Simulation summary

Compound, Case, Functional, Remark, Result
Ga_Al near the Al2O3/cation-terminated In0.5Ga0.5As(001) interface, "2.0 Å into the amorphous Al2O3 from interface 2, the lower cation-terminated (001) face of In0.5Ga0.5As against Al2O3, at a site bonded to 4 O", HSE, one site in one model, "net spin moment of the cell at charge 0 0.00 μ_B; Ga–O bond length, the shortest bond of the Ga atom, in charge state 0 1.776 Å; atomic charge of Ga in the intrinsic atomic orbital basis, charge state 0 1.14 e"
Ge substituting for the Ga of a Ga dangling bond with three N back-bonds near the interface of Si3N4 on the polar faces of GaN, "0.6 Å deep in GaN, interface 1, Ga-face (0001) GaN/Si3N4", HSE, one site in one model, "net spin moment of the cell at charge 0 0.00 μ_B; Ge–N bond length, the shortest bond of the Ge atom, in charge state 0 1.997 Å; atomic charge of Ge in the intrinsic atomic orbital basis, charge state 0 0.62 e"
a C vacancy near the interface of SiO2 on 4H-SiC(1-100), "0.2 Å into the 4H-SiC from interface 2, at a site bonded to 1 O + 3 Si", HSE, one site in one model; the defect moves or rebonds away from this site, "net spin moment of the cell at charge 0 0.00 μ_B; shortest distance between neighbouring atoms across the vacancy, O-Si, charge state 0 1.74 Å"